compound & system & method & remark & ¹¹⁵In quadrupole coupling C_Q (eQV_zz/h) [MHz] & asymmetry parameter η of the electric field gradient tensor \\
\hline
amorphous InGaZnO4 (cooled at 270 K/ps) & In atom (bonded to 5 O and 1 H; to 6 O without the defect; 2.06 Å from the defect) at an O vacancy holding one H (charge -1; as H on metal; the missing O was bonded to 2 In and 2 Zn; nearest metals Zn at 1.8 Å, In at 2.1 Å, Zn at 2.1 Å, In at 2.4 Å and Ga at 3.3 Å) & r²SCAN & such values missed their lab check, which had only other elements; a learned potential made the glass; it may ionize in a larger cell; metals trap two of the electrons, and in HSE06 such forms are almost never as stable as charge +1 & 270 & 0.10 \\